DFT results

SrPbTeO6 (P312) | r2SCAN+rVV10 | formation energy from the elements -1.7 eV per atom
ZnInIO6 (P321) | HSE06+D3 | formation energy from the elements -1.0 eV per atom
BaNiGa2 (Cmcm) | r²SCAN | formation energy from the elements -0.5 eV per atom
strontium titanate (Cmcm) | r2SCAN+rVV10 | formation energy from the elements -3.4 eV per atom; vs observed: SrTiO3 (Pm-3m): formation enthalpy = -1672.4 kJ/mol (298 K)